isolated neutral Hf–Os atom pair, lowest electronic state found, the interaction energy over the bare nuclei's repulsion / scalar-relativistic r2SCAN (remark: not checked against measurements) / screening function at r = 0.45 Å 0.0414 / screening function at r = 0.5 Å 0.0323 / screening function at r = 0.6 Å 0.0196 / screening function at r = 0.7 Å 0.0123 / screening function at r = 0.8 Å 0.00790 / screening function at r = 0.9 Å 0.00512
amorphous InGaZnO_x (In/Ga/Zn molar ratio 3/1/1), O atom (of a hydroxyl; neighbours Zn at 2.07 Å (which has 5 O), Zn at 2.24 Å (4 O), In at 2.27 Å (6 O); H at 0.982 Å; 0.98 Å from the defect) at interstitial H (charge -1; as a hydroxyl; nearest metals Zn at 2.3 Å, Zn at 2.4 Å, Ga at 2.5 Å, Ga at 2.6 Å and In at 2.6 Å) / LAK ΔSCF on r2SCAN geometries (remark: a learned potential made the glass; it may ionize in a larger cell; metals trap two of the electrons, and in HSE06 such forms are almost never as stable as charge +1; without the cell's charged background, about 0.2 eV higher per unit of positive charge) / ΔE$_B$(O 1s) with respect to the pristine-film O average 1.57 eV
hexagonal La$_2$O$_3$ (space group P-3m1), lanthanum-site rhenium (Re$_{La}$) / r2SCAN meta-GGA / Bader charge of the Re atom in charge state +4 3.10 e / Bader charge of the Re atom in charge state +3 2.73 e / Bader charge of the Re atom in charge state +2 2.41 e / Bader charge of the Re atom in charge state 0 1.57 e / Bader charge of the Re atom in charge state -1 1.19 e / Bader charge of the Re atom in charge state -2 0.81 e
reaction Ni(tmeda)(C2H5)Cl* → Ni(tmeda)Cl* + C2H5* on Al/Ni-terminated NiAl(110), tmeda: tetramethylethylenediamine / RPBE//rev-vdW-DF2 (remark: this method puts whole depositions too far uphill) / reaction energy relative to isolated adsorbed species, without coadsorbate interactions -0.45 eV
nitrogen impurity at the CSL Σ9 (221)[1-10] symmetric tilt boundary in fcc iridium, one solute atom per 0.89 nm² / r2SCAN meta-GGA (remark: not checked against measurements) / free surface segregation energy of an interstitial solute relative to bulk Ir, solute left in place on cleaving (< 0 when bound) -3.16 eV
wurtzite Zn$_{0.67}$Mg$_{0.33}$O:Ga with 12.5% cation-site substitution and 6.25% of cation sites vacant for charge compensation, stress-free, one quasi-random Zn23Mg16Ga6O48 cell, single domain / r2SCAN+rVV10 / electronic (clamped-ion) part of the piezoelectric coefficient e33 -0.36 C/m2 / internal-strain part of the piezoelectric stress constant e33 2.18 C/m2 / clamped-ion elastic modulus C33 282 GPa
(111) surface of silicon with one H atop every top-layer Si atom, etch step (*Si)SiCl3 + Cl(g) → *Si• + SiCl4(g) (Cl• breaking the last Si-Si back bond; once the site has reacted with 2 HCl), 1.15 nm² cell / HSE06-D3(BJ)//r2SCAN+rVV10 (remark: not checked against measurements; its electronic state is in doubt; without the halogen atom's spin-orbit coupling) / energy of adsorption before the reaction step (negative if bound) -0.20 eV
glassy Ga$_2$O$_3$, O atom (bonded to 3 Ga; 3.78 Å from the defect) at an O vacancy holding one H (charge +1; as H on metal; the missing O was bonded to 3 Ga; nearest metals Ga at 1.8 Å, Ga at 2.0 Å, Ga at 2.3 Å, Ga at 3.1 Å and Ga at 3.2 Å) / r2SCAN meta-GGA (remark: such values missed their lab check; a learned potential made the glass) / NQCC C_Q for ¹⁷O 6.38 MHz / η$_Q$ 0.22
reaction Ta(HN(CH3)2)N* → TaN* + HN(CH3)2* on N-terminated ε-TaN(10-11) / RPBE//rev-vdW-DF2 / energy barrier for the surface reaction from the adsorbed initial state 0.87 eV
bare Ru(0001), C atom (in CO; bonded to O, and to 3 Ru of the surface) of reacted W(CO)6 (split into C5O5W (on Ru) and CO (on Ru)), coverage 0.99 per nm² / PBEsol ΔSCF on r2SCAN+rVV10 geometries (remark: its lab check passed, but had no case like this; other products may be lower) / C 1s BE (vs. E$_F$, one-point calibration to experiment) 285.23 eV
O dangling bond (backed by one Si) with added OH near the interface of SiO2 on Si(001), 4.0 Å into the amorphous SiO2 from interface 1 / r2SCAN meta-GGA (remark: one site in one model; this method missed its lab check) / oxygen-hydrogen bond length, charge state 0 0.973 angstrom / ν̃_harm(O-H), charge state 0 3647 cm⁻¹ / anharmonic O-H stretch wavenumber, charge state 0 3465 cm⁻¹ / harmonic O-D bond-stretching wavenumber, charge state q = 0 2655 cm⁻¹ / anharmonic ν(O-D), q = 0 2558 cm⁻¹
wurtzite-type GaN with scandium substituted on 8.33% of the cation sites, (0001) film at -1% biaxial strain, one quasi-random Ga44Sc4N48 cell, single domain / r2SCAN meta-GGA (remark: the same calculation in r2SCAN+rVV10 missed its lab check) / d$_{33}$,f along the film normal 2.04 pm/V
monoclinic As$_2$Se$_3$ (space group P2$_1$/c), tantalum in an interstitial position (Ta$_{i}$) / DD-RSH-CAM / closest tantalum–selenium distance, charge state +4 2.43 angstrom / closest tantalum–selenium distance, charge state +3 2.50 angstrom / closest tantalum–selenium distance, charge state +1 2.42 angstrom / closest tantalum–selenium distance, charge state -1 2.47 angstrom / closest tantalum–selenium distance, charge state -2 2.50 angstrom
a 3-atom Co cluster on Ta(110), lowest form found, unreacted with the surface / r2SCAN+rVV10 (remark: this method missed its lab check; the reference is hcp Co, though this method puts fcc lower) / formation energy per atom relative to the bulk metal 0.23 eV
4H-SiC (space group P6$_3$mc), hydrogen in an interstitial position (H$_{i}$), 4H polytype, charge -1, no free-carrier scattering, 1e20 defects/cm³ / r2SCAN + T-matrix and Boltzmann transport (remark: this method missed its lab check on dopants that give free carriers; the defect's scattering is probably a little low) / average inverse relaxation time for phonon-defect scattering at 2 THz (force-constant change ΔK only) 0.12 ns⁻¹ / average inverse relaxation time for phonon-defect scattering at 3 THz (force-constant change ΔK only) 0.64 ns⁻¹ / average inverse relaxation time for phonon-defect scattering at 4 THz (force-constant change ΔK only) 2.5 ns⁻¹ / average inverse relaxation time for phonon-defect scattering at 6 THz (force-constant change ΔK only) 44 ns⁻¹ / average inverse relaxation time for phonon-defect scattering at 8 THz (force-constant change ΔK only) 130 ns⁻¹ / average inverse relaxation time for phonon-defect scattering at 12 THz (force-constant change ΔK only) 48 ns⁻¹
tantalum cluster (n = 5) on a monolayer MoS$_2$ support, unreacted with the surface / rev-vdW-DF2 (remark: the same calculation in r2SCAN+rVV10 missed its lab check; rests on an intact structure that is metastable against reacting with the surface) / energy of the heaped or upright form less the flat-lying form -1.73 eV
beta-Si$_3$N$_4$, nitrogen-site carbon (C$_{N}$), 2c (on the threefold axis) N site, charge -1, no free-carrier scattering, 1e20 defects/cm³, averaged over directions / HSE06 (partly with r2SCAN force constants) + T-matrix and Boltzmann transport (remark: the same calculation in r2SCAN missed its lab check on dopants that give free carriers; the defect's scattering is probably a little low; the change in the bonds probably reaches beyond the atoms calculated; this method makes the pure crystal's conductivity far too high) / lattice thermal conductivity at 300 K with defect scattering from force-constant changes only 174 W/mK
layer of Br adatoms on ScSi(010) with Sc/Si termination (c < a < b setting), 1.16 nm² cell / optB88-vdW//rev-vdW-DF2 (remark: not checked against measurements; the program warned about an electronic state) / mean reaction energy per adsorbate for forming the adlayer from Br$_2$(g), at 0.9 nm⁻² -3.20 eV / mean reaction energy per adsorbate for forming the adlayer from Br$_2$(g), at 2.6 nm⁻² -3.14 eV / mean reaction energy per adsorbate for forming the adlayer from Br$_2$(g), at 3.4 nm⁻² -3.13 eV / mean reaction energy per adsorbate for forming the adlayer from Br$_2$(g), at 5.2 nm⁻² -2.98 eV / mean reaction energy per adsorbate for forming the adlayer from Br$_2$(g), at 6.0 nm⁻² -2.90 eV / mean reaction energy per adsorbate for forming the adlayer from Br$_2$(g), at 6.9 nm⁻² -2.84 eV
Rh(cyclo[CH$_2$CH$_2$CHCHCH$_2$CHCHCH])(ads) on rhodium (211) / rev-vdW-DF2 / adsorbate net charge from Bader charge analysis 0.02 e / work function shift on adsorption at 1 adsorbate per 1.07 nm² -1.00 eV / highest harmonic vibrational frequency of the adsorbate 3026 cm⁻¹
antiparallel bilayer of CdI2-type CaCl2 on InSe in AbbA BaC stacking, sites lettered from the bottom, anions in capitals, strained to a common lattice / r2SCAN+rVV10 (remark: not checked against measurements) / VBM relative to the vacuum level above (at 0.22 of the way from Γ to K) -6.171 eV / layer-projected weight of the valence band maximum (VBM) on layer 1 from the bottom 97 % / layer-projected weight of the valence band maximum (VBM) on layer 2 from the bottom 3 % / conduction band minimum at Γ relative to the top vacuum level -4.199 eV / fraction of the CBM state localized on layer 1 from the bottom 98 % / fraction of the CBM state localized on layer 2 from the bottom 2 %
an O vacancy in amorphous In-Zn oxide (In:Zn = 1:1), 162-atom sample no. 6 / r2SCAN + transition-state theory (remark: a learned potential made the glass; not checked against measurements) / log₁₀ D$_{eff}$ (cm² s⁻¹) at 100 °C, accounting for trapping in charge state 0, with the Fermi level at the conduction-band minimum -18.8 / log₁₀ D$_{eff}$ (cm² s⁻¹) at 200 °C, accounting for trapping in charge state 0, with the Fermi level at the conduction-band minimum -15.4 / log₁₀ D$_{eff}$ (cm² s⁻¹) at 300 °C, accounting for trapping in charge state 0, with the Fermi level at the conduction-band minimum -13.2 / log₁₀ D$_{eff}$ (cm² s⁻¹) at 400 °C, accounting for trapping in charge state 0, with the Fermi level at the conduction-band minimum -11.6
alpha-quartz SiO$_2$ (space group P3$_2$21), silicon-site silver (Ag$_{Si}$), charge -2, spin 1/2, about C2 symmetry, nucleus: O with 1 Si at 1.56 Å and 1 Ag at 1.99 Å, 1.99 Å from the atom with the most spin, mean of 2 alike / DD-PBE0 on HSE06 geometries / Fermi contact hyperfine coupling a$_{iso}$ of ¹⁷O -45.7 MHz / axial component of the ¹⁷O hyperfine tensor, (A∥ − A$_{iso}$)/2 -16.6 MHz / local spin population from Voronoi analysis 0.096 electrons
Ge-I, substitutional oxygen atom (O$_{Ge}$), charge -2, O relaxed off the site, like an interstitial beside a vacancy, no free-carrier scattering / PBEsol (partly with r2SCAN force constants) + T-matrix and Boltzmann transport (remark: the same calculation in r2SCAN missed its lab check on dopants that give free carriers; rough, as its electronic state depends on the k-points; the host's gap nearly or wholly closes in this functional; rough, as it relaxed to another structure than r2SCAN's; that move may be an artifact of one k-point; rough, as its distortion may be an artifact of one k-point) / threshold defect concentration (10% decrease in lattice thermal conductivity κ$_{lat}$, 300 K) 2.3e+18 cm^-3 / threshold defect concentration (50% decrease in lattice thermal conductivity κ$_{lat}$, 300 K) 4e+19 cm^-3
Gd-substituted Ga$_{0.75}$Sc$_{0.25}$N in the rocksalt structure (Gd cation-site fraction 2.08%), stress-free, one quasi-random Ga35Sc12GdN48 cell / r2SCAN+rVV10 / average Bader charge of Ga 1.71 e / average Bader charge of Sc 1.92 e / average Bader charge of Gd 1.91 e / average Bader charge of N -1.76 e
WC (space group P-6m2), freestanding (0001) thin film (t = 4.97 nm), 35 atomic layers, both faces W-terminated, 300 K, current along [11-20], by projection on atomic spheres / r2SCAN meta-GGA / G$_{surf}$/G$_{total}$ (ballistic, surface states having over 75% of their weight within 5 Å of the surface) 22 %
RuSi (space group Pm-3m), silicon atoms randomly occupying ruthenium lattice sites, 2.8 per 100 lattice sites, or 6% of the Ru sites / DFT (PBEsol) / volumetric mass density 8.33 g/cm3 / volume dilatation referred to a perfect lattice of as many sites (uncertain by no less than 0.5 percentage points) 0.8 %
zinc-blende BP (space group F-43m), phosphorus-site tin (Sn$_{P}$), charge -1, no free-carrier scattering / PBEsol (partly with r2SCAN force constants) + T-matrix and Boltzmann transport (remark: the same calculation in r2SCAN missed its lab check on dopants that give free carriers) / threshold defect concentration (10% decrease in lattice thermal conductivity κ$_{lat}$, 300 K) 9.8e+17 cm^-3 / threshold defect concentration (50% decrease in lattice thermal conductivity κ$_{lat}$, 300 K) 2.7e+19 cm^-3
gas-phase dissociation MeOCH2CH2OMe → CH3OCH2CH2O + CH3, parent molecule: 1,2-dimethoxyethane / r2SCAN-D4//ωB97X-D3(BJ) (remark: not checked against measurements) / bond dissociation energy at 0 K 3.11 eV
gaseous Zr(SH)2⁻, doublet, anion of: bis(sulfanyl)zirconium / ωB97X-D3(BJ) / Hirshfeld partial charge on zirconium -0.23 e / Hirshfeld charge on each SH ligand -0.38 e / Hirshfeld N$_α$ − N$_β$ for the Zr atom 0.97 / Hirshfeld spin population on each sulfanyl ligand 0.01
bare monoclinic ZrO2(-111), reaction MoO2Cl2 → MoO2Cl* + Cl* (dissociative adsorption), 1.33 nm² cell / HSE06-D3(BJ)//r2SCAN+rVV10 (remark: not checked against measurements) / energy of adsorption before reaction, with negative values for bound states -3.11 eV / E$_{rxn}$ (product vs. separated reactants) -3.09 eV / best-site reaction energy, separated reactants to product (best of the sites found) -3.23 eV
NH2 adsorbed on hydroxylated bixbyite Y2O3(111), with 3.1 bridging OH per nm², coverage 0.52 per nm², intact / ωB97M-V//r2SCAN+rVV10 (remark: not checked against measurements) / adsorbate binding energy E$_b$ (more negative = stronger binding) -0.65 eV
gas-phase dissociative electron attachment e⁻ + GeH3Ph → GeH3 + Ph⁻ / B2GP-PLYP-D3(BJ)//ωB97X-D3(BJ) (remark: not checked against measurements) / thermodynamic energy threshold E$_{thr}$ at 0 K 2.75 eV